DFT results

* amorphous InGaZnO4 generated with a cooling rate of 3 K/ps, O atom (neighbours Ga at 1.82 Å (which has 4 O), Zn at 1.92 Å (4 O), In at 2.10 Å (4 O); 2.59 Å from the defect) at an O vacancy holding one H (charge -1; as H on metal; the missing O was bonded to 2 In, 1 Ga and 1 Zn; nearest metals In at 1.3 Å, In at 2.1 Å, Ga at 2.3 Å, Zn at 2.7 Å and Ga at 3.4 Å): HSE06 ΔSCF on r2SCAN geometries (remark: not checked against measurements; a learned potential made the glass; metals trap two of the electrons, and in HSE06 such forms are almost never as stable as charge +1; without the cell's charged background, about 0.2 eV higher per unit of positive charge) XPS chemical shift ΔEb of the O 1s level relative to its mean in the defect-free film -0.36 eV